NdYSbTe3 [Pmm2], wavelength: 633, thickness: 10
functional: r2SCAN+rVV10, from the optical spectrum
ħω_p (Drude): 4.81 eV

Hg₉O₂ [C2/m, monoclinic]
functional: r2SCAN+rVV10, from the optical spectrum
ħω_p (Drude): 3.86 eV

YAl₄B [P6/mmm, hexagonal]
functional: r2SCAN, from the optical spectrum
ħω_p (Drude): 4.53 eV

Ca4Ga3Si5 [P-6m2]
functional: r2SCAN, from the optical spectrum
ħω_p (Drude): 3.94 eV

CaCdPb2 [P4/mmm]
functional: r2SCAN, from the optical spectrum
ħω_p (Drude): 6.89 eV

LiMoO₃ [R3c, rhombohedral], wavelength: 633, thickness: 10
functional: PBEsol, from the optical spectrum
ħω_p (Drude): 4.67 eV

YPdIn₂ [Cmcm, orthorhombic]
functional: r2SCAN, from the optical spectrum
ħω_p (Drude): 3.85 eV

Li₄Zn₃Ge [P4̄m2, tetragonal], wavelength: 633, thickness: 10
functional: PBEsol, from the optical spectrum
ħω_p (Drude): 5.82 eV

Ag₃S₈ [R3̄, rhombohedral]
functional: r2SCAN, from the optical spectrum
ħω_p (Drude): 4.15 eV

V₂Pd [P4/nmm, tetragonal], wavelength: 633, thickness: 10
functional: PBEsol, from the optical spectrum
ħω_p (Drude): 4.53 eV

BaNiSi [Pnma, orthorhombic]
functional: r2SCAN+rVV10, from the optical spectrum
ħω_p (Drude): 1.87 eV

Ti₃ZnC [Pm3̄m, cubic], wavelength: 633, thickness: 10
functional: PBEsol, from the optical spectrum
ħω_p (Drude): 3.41 eV

Zr3CdC [Pm-3m]
functional: r2SCAN, from the optical spectrum
ħω_p (Drude): 3.70 eV

Sr3In2Ge [Cmcm]
functional: r2SCAN+rVV10, from the optical spectrum
ħω_p (Drude): 2.48 eV

Ca₂MgN [R3̄m, rhombohedral]
functional: r2SCAN+rVV10, from the optical spectrum
ħω_p (Drude): 4.71 eV

Zr₂SeS₂ [C2/m, monoclinic], wavelength: 633, thickness: 200
functional: PBEsol, from the optical spectrum
ħω_p (Drude): 3.93 eV

HfZrSiBr₂ [P3m1, trigonal]
functional: r2SCAN+rVV10, from the optical spectrum
ħω_p (Drude): 3.82 eV

SnSb [P3̄m1, trigonal], wavelength: 633, thickness: 10
functional: r2SCAN, from the optical spectrum
ħω_p (Drude): 3.53 eV

AgBaO₂ [P4/mmm, tetragonal]
functional: r2SCAN+rVV10, from the optical spectrum
ħω_p (Drude): 4.31 eV

IrPd₃Pt₄P [Cmcm, orthorhombic], wavelength: 633, thickness: 10
functional: PBEsol, from the optical spectrum
ħω_p (Drude): 2.79 eV

PdGaAl [F4̄3m, cubic]
functional: r2SCAN, from the optical spectrum
ħω_p (Drude): 8.71 eV

Sr₂TaReO₆ [Fm3̄m, cubic], wavelength: 633, thickness: 10
functional: PBEsol, from the optical spectrum
ħω_p (Drude): 3.91 eV

Na3TiPt2 [P4/mmm]
functional: r2SCAN, from the optical spectrum
ħω_p (Drude): 4.29 eV

ZrRu₂Zn [Fm3̄m, cubic]
functional: r2SCAN, from the optical spectrum
ħω_p (Drude): 4.70 eV